Calculated properties

[r²SCAN] AgCrSe2 (space group R-3m): silver 4d occupation number per atom = 9.9, occupied Ag 4d band centre relative to the VBM = -3.73 eV, chromium 3d occupation number per atom = 4.7, occupied Cr 3d band centre relative to the VBM = -2.33 eV, selenium 4p occupation number per atom = 4.7, occupied Se 4p band centre relative to the VBM = -3.21 eV
[r2SCAN+rVV10] C5H9ClN6O2 (space group P21): mean Bader charge on carbon atoms = 0.73 e, mean Bader charge on hydrogen atoms = 0.31 e, mean Bader charge on oxygen atoms = -0.44 e, mean Bader charge on nitrogen atoms = -0.80 e, mean Bader charge on chlorine atoms = -0.76 e
[r²SCAN] CaFeIrC2 (space group Cm), 193Ir Mössbauer spectrum: chemical isomer shift of Ir relative to iridium metal = 0.66 mm/s
[r²SCAN] LaZrSn (space group I4/mmm) (remark: metallic, and in good metals electrons carry most of the heat): B/G = 1.76, longitudinal wave speed cL = 4.21 km s⁻¹, transverse sound velocity = 2.39 km s⁻¹, Debye-averaged speed of sound = 2.66 km s⁻¹, characteristic Debye temperature Θ = 257 K, minimal lattice thermal conductivity (k_min) = 0.53 W/m-K
[r2SCAN+rVV10] K3Na3PbCl8 (space group R-3m): EFG Vzz (K) = -1.12 ×10²¹ V/m², electric field gradient asymmetry η at the potassium nucleus = 0.77, absolute value of the nuclear quadrupole coupling constant of potassium = 1.63 MHz, highest nuclear quadrupole resonance frequency of potassium = 0.892 MHz, EFG Vzz (Na) = -0.13 ×10²¹ V/m², electric field gradient asymmetry η at the sodium nucleus = 0.44
[r²SCAN] AgTe2F9 (space group P-1): effective electron mass at 25° to the [101] direction = 3.8 m_e, electron effective mass at 11° from the normal to the ac plane = 9.2 m_e, effective electron mass at 15° to the [10−1] direction = 33 m_e
[r²SCAN] monoclinic Li2SnO3 (space group C2/c): electron m* (∥ b) = 0.43 m_e, effective mass of electrons along the crystallographic a axis = 0.43 m_e, out-of-plane (⊥ ab) electron effective mass m* = 0.53 m_e
[r2SCAN+rVV10] Ac2IrTe (space group R-3m): width of the hyperbolic region = 0.00 eV, average imaginary part of the interband relative permittivity (800–2500 nm) = 3.4
[r2SCAN+rVV10] NaIn2PaBr8 (space group P2/m): mean Bader charge on sodium atoms = 0.88 e, mean Bader charge on indium atoms = 0.76 e, mean Bader charge on protactinium atoms = 2.40 e, mean Bader charge on bromine atoms = -0.60 e
[r2SCAN+rVV10] Ba4GaAs4 (space group P42/nmc): bulk modulus K = 40 GPa
[r2SCAN+U] Rb2GaNp3O12 (space group C2/m): ΔHf = -2.59 eV atom⁻¹
[r²SCAN] Cs4SrHg3F12 (space group Im-3m): electron DOS effective mass = 0.54 m_e, electron effective density of states (Nc) at 300 K = 1e+19 cm⁻³, E_CB2 − E_CB1 = 2.14 eV, effective mass of holes = 0.93 m_e, mdh* = 0.91 m_e, effective valence band density of states (300 K) = 2.2e+19 cm⁻³
[r²SCAN] Zr3NiSi2 (space group Pnma): average imaginary part of the interband relative permittivity (800–2500 nm) = 36
[r2SCAN+rVV10] ThSb2 (space group P4/nmm): volume-normalised absorption cross-section of a small spherical particle in water over 400–700 nm = 12 μm²/μm³, volume-normalised absorption cross-section of a small spherical particle in water over 700–1350 nm = 7.3 μm²/μm³
[r2SCAN+rVV10] FeC6O2N6H8 (space group C2/m): ΔHf = -0.13 eV atom⁻¹
[r²SCAN] Th2Au3Zn (space group Imm2): width of the hyperbolic region = 0.00 eV, average imaginary part of the interband relative permittivity (800–2500 nm) = 41
[r2SCAN+rVV10] RbK2NaBr4 (space group Cmcm): effective mass of electrons along the crystallographic a axis = 0.39 m_e, electron m* (∥ b) = 0.40 m_e, conduction-band effective mass along c = 0.40 m_e
[r²SCAN] FeRu5 (space group Amm2): ΔHf = 0.05 eV atom⁻¹
[r²SCAN] Y2CoRh (space group P4/mmm): Drude plasma frequency = 1.90 eV, RMS Fermi velocity = 4.00 ×10⁵ m/s, product of electrical resistivity ρ and carrier mean free path λ = 60.6 ×10⁻¹⁶ Ω m², minimum plasma energy ħω_p = 1.55 eV, ħω_p (max) = 2.44 eV, resistivity–mean free path product along the best axis = 39.0 ×10⁻¹⁶ Ω m²
[r2SCAN+rVV10] Tl3ScPu2Se6 (space group C2/m): ΔHf = -1.41 eV atom⁻¹
[r2SCAN+U] NaLiFe(PO4)F (space group Pnma): mean Na Bader volume = 8.1 Å³, mean Li Bader volume = 3.3 Å³, mean Fe Bader volume = 9.5 Å³, mean P Bader volume = 2.8 Å³, mean O Bader volume = 15.4 Å³, mean F Bader volume = 14.1 Å³
[r²SCAN] Mn2Ni9Te (space group P4/mmm): net spin moment = 1.04 μB per atom
[r²SCAN] Gd2H4Se (space group R-3m): mean Bader charge on gadolinium atoms = 1.86 e, mean Bader charge on hydrogen atoms = -0.62 e, mean Bader charge on selenium atoms = -1.22 e
[r2SCAN+rVV10] CsCuS (space group Pnma): ΔHf = -0.89 eV atom⁻¹